Simulation summary

At the GGA-PBEsol level, Cu₅In₃O₄ (space group Cm, #8) (1.5 GPa) shows a computed band gap of 0.0 eV.

According to EAM (force field), D022 Al₃Ta (under uniaxial strain of +2% in the [110] direction, other dimensions fixed) (remark: without LO-TO splitting) has a highest zone-center phonon frequency of 276 cm-1.

According to GGA-PBE, Mn₂RbKF₆ (space group Fm3̄m, #225) (biaxially strained by +2.25% in the (001) plane, cell otherwise fixed) has a net magnetic moment of 0.0 μB/atom.

At the GGA-PBEsol level, Cd3S2Se (space group P3m1) (at 3 GPa) shows a volume of 25 Å³/atom.